| crystal | space group | case | method | remark | result | lab value |
|---|---|---|---|---|---|---|
| orthorhombic Ca2Ni4AlSi3 | C222 | lead-for-silicon substitution (4-fold site), 1 in 9 | HISS | doubtful: this method may have relaxed the cell to another structure than the given one | density of electronic states g(E) within roughly 0.4 eV on either side of the Fermi level 0.384 states/eV per atom | - |
| tetragonal bismuth niobate (BiNbO4) | I41/a | - | DFT-PBEsol | - | calculated widest band gap in the vicinity of the Fermi level 2.804 eV; calculated ε(lowest unoccupied) − ε(highest occupied) 2.804 eV | BiNbO4 (phase not stated): band gap 2.6 eV |
| Co2Al3Si | Fd-3m | Fe substituting for Co, 1 in 8 | PET-OMat-S (machine-learned potential) | - | energy of substitution 0.2 eV | - |
| monoclinic AsSe2 | C2/m | 2D sheet, 3 layers | r²SCAN+rVV10 | - | hole eff. mass (directional harmonic avg.) 0.285 m_e | - |
| SrCo2GeN | Cmcm | (100) surface, 7.8 Å film | r²SCAN+rVV10 | - | work function Φ 3.7 eV | - |
| trigonal ordered Sc4.5Al1.5N | P-3m1 | neutral nitrogen vacancy, 28-atom cell, from the pure elements | DFT-PBEsol | - | energy of formation 4.8 eV | - |
| rhombohedral KAgF6 | R-3m | - | DFT-r2SCAN | - | hole eff. mass (directional harmonic avg.) 4.055 m_e | - |
| monoclinic La5YAs6 | C2/m | neutral arsenic vacancy (site 1 of 2), 36-atom cell | DFT (LDA) | - | density of electronic states g(E) within roughly 0.4 eV on either side of the Fermi level 0.266 states/eV per atom | - |
| tetragonal Y2IrIn | P4/mmm | - | SevenNet-0 (machine-learned potential) | doubtful: it relaxed to a cell whose proportions differ from the given one's by over 8%; without LO-TO splitting | highest optical phonon frequency at Γ 146 cm^-1 | - |
| tetragonal VW2GeSi5(110) slab | I4mm | 6.8 Å film | DFT-HSE06 | - | calculated energy gap 0.0 eV | - |
| In2AlPAs2 | P-3m1 | neutral P interstitial, 24-atom cell | DFT-PBEsol | - | density of electronic states g(E) within roughly 0.4 eV on either side of the Fermi level 0.296 states/eV per atom | - |
| Heusler FeCo2Ga | - | palladium-for-cobalt substitution, 1 in 16 | r²SCAN+rVV10 | - | energy of substitution -0.3 eV | - |